Task: estimate the LAK + Landauer transport result for Al at the (11-22)[1-100] symmetric tilt grain boundary in hcp Ru (sitting substitutionally on Ru positions, solute excess counted as 1.06 solute atoms per nm²) (remark: the same calculation in r2SCAN missed its lab check on pure metals' clean boundaries; may not be converged).
Answer: specific resistance added to the clean boundary's 0.094 fΩ m², specific resistance 0.488 fΩ m², mean electron reflection probability 45.1 % and Landauer conductance per area 0.9250 ×10¹⁵ S/m²

Task: estimate the LAK + Landauer transport result for the Cl-doped Σ19 (116)[1-10] symmetric tilt grain boundary of bcc Mo (interstitial solute, 1.63×10¹⁴ atoms/cm²) (remark: the same calculation in r2SCAN missed its lab check on pure metals' clean boundaries; may not be converged).
Answer: specific resistance added to the clean boundary's 0.086 fΩ m², specific resistance 0.983 fΩ m², mean electron reflection probability 53.9 % and Landauer conductance per area 0.5485 ×10¹⁵ S/m²